According to HSE06 on r²SCAN geometries, an O atom (bonded to 1 In and 3 Zn; 2.72 Å from the defect) at interstitial H (charge -1; as a hydroxyl; nearest metals Zn at 2.4 Å, Zn at 2.5 Å, Zn at 2.6 Å, Zn at 2.6 Å and Zn at 2.7 Å) in amorphous In-Zn-O with In:Zn = 1:3 (remark: such values missed their lab check; a learned potential made the glass; it may ionize in a larger cell; metals trap two of the electrons, and in HSE06 such forms are almost never as stable as charge +1) has a quadrupole coupling C_Q of ¹⁷O of -2.53 MHz.
At the r²SCAN level, an O atom (bonded to 2 In, 1 Ga and 1 Zn; 2.55 Å from the defect) at an O vacancy (charge +2; the missing O was bonded to 1 In, 2 Ga and 1 Zn; nearest metals Ga at 2.1 Å, In at 2.2 Å, Ga at 2.3 Å, Zn at 2.4 Å and Ga at 3.6 Å) in amorphous InGaZnO4 quenched at 270 K/ps (remark: such values missed their lab check; a learned potential made the glass) shows a quadrupole coupling C_Q of ¹⁷O of 1.61 MHz and a field-gradient asymmetry η of 0.53.
At the r²SCAN level, an O atom (bonded to 2 In and 2 Zn at 1.96 to 2.19 Å) in amorphous oxide with a metal composition of In:Ga:Zn = 1:2:1 (defect-free, melt-quenched sample 3) (remark: such values missed their lab check; a learned potential made the glass; the sign means little, as η is near 1) shows a quadrupole coupling C_Q of ¹⁷O of 1.44 MHz and a field-gradient asymmetry η of 0.90.
According to LAK on r²SCAN geometries, an O atom (bonded to 1 In, 1 Ga and 1 Zn; 3.26 Å from the defect) at interstitial H (charge +1; as a hydroxyl; nearest metals Ga at 2.4 Å, Zn at 2.5 Å, Ga at 3.1 Å, In at 3.2 Å and Zn at 3.7 Å) in amorphous oxide with a metal composition of In:Ga:Zn = 3:2:1 (remark: such values missed their lab check; a learned potential made the glass) has a quadrupole coupling C_Q of ¹⁷O of 4.79 MHz.
According to HSE06 on r²SCAN geometries, an O atom (bonded to 3 In at 2.03 to 2.10 Å) in amorphous oxide with a metal composition of In:Ga:Zn = 3:1:2 (defect-free, melt-quenched sample 5) (remark: such values missed their lab check; a learned potential made the glass) has a quadrupole coupling C_Q of ¹⁷O of 5.80 MHz.
At the HSE06 on r²SCAN geometries level, an O atom (bonded to 1 In and 2 Ga; 3.07 Å from the defect) at an O vacancy holding two H (charge 0; as two H on metals; the missing O was bonded to 4 Ga; nearest metals Ga at 1.6 Å, Ga at 2.1 Å, Ga at 2.3 Å, Ga at 2.3 Å and Ga at 3.2 Å) in amorphous In-Ga-O with In:Ga = 1:2 (remark: such values missed their lab check; a learned potential made the glass) shows a quadrupole coupling C_Q of ¹⁷O of 5.45 MHz.
At the r²SCAN level, an O atom (neighbours Zn at 2.04 Å (which has 3 O), Zn at 2.08 Å (4 O), In at 2.19 Å (6 O), In at 2.22 Å (6 O); 2.57 Å from the defect) at an O vacancy holding one H (charge -1; as H on metal; the missing O was bonded to 2 In and 2 Zn; nearest metals Zn at 1.8 Å, Zn at 1.9 Å, In at 2.1 Å, In at 2.5 Å and Zn at 3.6 Å) in amorphous oxide with a metal composition of In:Ga:Zn = 4:2:3 (remark: such values missed their lab check; a learned potential made the glass; it may ionize in a larger cell; metals trap two of the electrons, and in HSE06 such forms are almost never as stable as charge +1; the sign means little, as η is near 1) shows a quadrupole coupling C_Q of ¹⁷O of 1.89 MHz and a field-gradient asymmetry η of 0.96.
At the HSE06 on r²SCAN geometries level, an O atom (bonded to 1 In and 3 Zn; 3.46 Å from the defect) at interstitial H (charge +1; as a hydroxyl; nearest metals Zn at 2.5 Å, In at 2.7 Å, In at 2.7 Å, In at 2.7 Å and Zn at 2.9 Å) in amorphous In-Ga-Zn oxide (In:Ga:Zn = 2:1:3) (remark: such values missed their lab check; a learned potential made the glass; includes a lasting rearrangement of the glass) shows a quadrupole coupling C_Q of ¹⁷O of -2.68 MHz.
According to r²SCAN, an O atom (bonded to 1 In, 1 Ga and 1 Zn at 1.81 to 2.15 Å) in amorphous oxide with a metal composition of In:Ga:Zn = 2:1:2 (defect-free, melt-quenched sample 3) (remark: such values missed their lab check; a learned potential made the glass) has a quadrupole coupling C_Q of ¹⁷O of 5.13 MHz and a field-gradient asymmetry η of 0.42.
At the HSE06 on r²SCAN geometries level, an O atom (bonded to 1 Ga and 2 Zn; 2.93 Å from the defect) at interstitial H (charge -1; as a hydroxyl; nearest metals Zn at 2.5 Å, Zn at 2.5 Å, Zn at 2.6 Å, Zn at 2.6 Å and Zn at 3.1 Å) in amorphous Ga-Zn-O with Ga:Zn = 1:5 (remark: such values missed their lab check; a learned potential made the glass; metals trap two of the electrons, and in HSE06 such forms are almost never as stable as charge +1; includes a lasting rearrangement of the glass; the sign means little, as η is near 1) shows a quadrupole coupling C_Q of ¹⁷O of -3.95 MHz.
According to r²SCAN with semicore states, an O atom (bonded to 3 Ga at 1.85 to 2.09 Å) in amorphous Ga2O3 (defect-free, quenched sample 1) (remark: such values missed their lab check; a learned potential made the glass) has a quadrupole coupling C_Q of ¹⁷O of 5.04 MHz.
According to r²SCAN with semicore states, an O atom (bonded to 1 In, 1 Ga and 1 Zn at 1.86 to 2.14 Å) in amorphous oxide with a metal composition of In:Ga:Zn = 3:1:1 (defect-free, melt-quenched sample 1) (remark: such values missed their lab check; a learned potential made the glass) has a quadrupole coupling C_Q of ¹⁷O of 3.30 MHz.
According to r²SCAN, an O atom (bonded to 1 In and 3 Zn at 1.90 to 2.37 Å) in amorphous In-Zn-O with In:Zn = 1:2 (defect-free, melt-quenched sample 2) (remark: such values missed their lab check; a learned potential made the glass) has a quadrupole coupling C_Q of ¹⁷O of -2.99 MHz and a field-gradient asymmetry η of 0.50.
At the HSE06 on r²SCAN geometries level, an O atom (bonded to 1 In, 1 Ga and 2 Zn at 1.99 to 2.10 Å) in amorphous In-Ga-Zn oxide (In:Ga:Zn = 5:1:3) (defect-free, quenched sample 3) (remark: such values missed their lab check; a learned potential made the glass; the sign means little, as η is near 1) shows a quadrupole coupling C_Q of ¹⁷O of 2.30 MHz.
At the HSE06 on r²SCAN geometries level, an O atom (neighbours In at 2.09 Å (which has 4 O), In at 2.31 Å (4 O), In at 2.31 Å (6 O), In at 2.43 Å (6 O); 2.53 Å from the defect) at an O vacancy holding one H (charge +1; as H on metal; the missing O was bonded to 2 In and 2 Zn; nearest metals Zn at 1.9 Å, In at 2.0 Å, In at 2.2 Å, Zn at 2.4 Å and Zn at 3.0 Å) in amorphous oxide with a metal composition of In:Ga:Zn = 5:1:6 (remark: such values missed their lab check; a learned potential made the glass; the sign means little, as η is near 1) shows a quadrupole coupling C_Q of ¹⁷O of 2.44 MHz and a field-gradient asymmetry η of 0.93.
According to r²SCAN, an O atom (neighbours Ga at 1.84 Å (which has 4 O), In at 2.04 Å (6 O), In at 2.13 Å (6 O); 2.95 Å from the defect) at an O vacancy holding one H (charge +1; as H on metal; the missing O was bonded to 1 In and 2 Ga; nearest metals Ga at 1.8 Å, In at 2.2 Å, Ga at 2.9 Å, Ga at 3.4 Å and Ga at 3.6 Å) in amorphous oxide with a metal composition of In:Ga:Zn = 2:3:1 (remark: such values missed their lab check; a learned potential made the glass; includes a lasting rearrangement of the glass) has a quadrupole coupling C_Q of ¹⁷O of 5.44 MHz and a field-gradient asymmetry η of 0.22.